Calculations on Cd4MgSe5 (R-3m) with SevenNet-l3i5 (machine-learned potential) (remark: without LO-TO splitting) yield a highest zone-center phonon frequency of 228 cm-1.
With PBEsol, we obtain for Ga5PAs3Sb (R3m) (remark: without LO-TO splitting) a highest zone-center phonon frequency of 348 cm-1.
With MACE-MPA-0 (machine-learned potential), we obtain for Hf$_4$P (Pm$\bar{3}$m, cubic) (remark: without LO-TO splitting) a highest zone-center phonon frequency of 404 cm-1.
With PBEsol, we obtain for ordered ZnS$_{0.25}$Se$_{0.5}$Te$_{0.25}$ (Pmm2, orthorhombic) (remark: without LO-TO splitting) a highest zone-center phonon frequency of 286 cm-1.
With PBEsol, we obtain for CsOsF$_6$ (R$\bar{3}$m, rhombohedral) (remark: without LO-TO splitting) a highest zone-center phonon frequency of 664 cm-1.
Calculations on W8Pd (I4/mmm) with r2SCAN (remark: without LO-TO splitting) yield a highest zone-center phonon frequency of 208 cm-1.
With EAM (force field), we obtain for AlCu (P6/mmm, hexagonal) (uniaxial strain ε = +1.2% along [1$\bar{1}$00]) (remark: without LO-TO splitting) a highest zone-center phonon frequency of 378 cm-1.
With rev-vdW-DF2, we obtain for Sn2PtSSe5 (P3m1) (at 4 GPa) (remark: without LO-TO splitting) a highest zone-center phonon frequency of 297 cm-1.